rock-salt TlBr (Fm-3m) | DFT-PBEsol | VRH shear modulus G: 7.37 GPa | Hill Young's modulus E$_H$: 19.79 GPa | elastic tensor component C$_{11}$: 48.96 GPa | elastic tensor component C$_{12}$: 7.05 GPa | elastic tensor component C$_{44}$: 2.99 GPa | highest Γ-point phonon frequency of the simulation cell: 56.72 cm^-1; vs expt.: TlBr (Pm-3m): shear modulus = 8.8 GPa, Young's modulus = 24 GPa
hexagonal Ga$_2$CuAgO$_4$ (P-6m2) | DFT (LDA) | m$_e$*: 0.43 m_0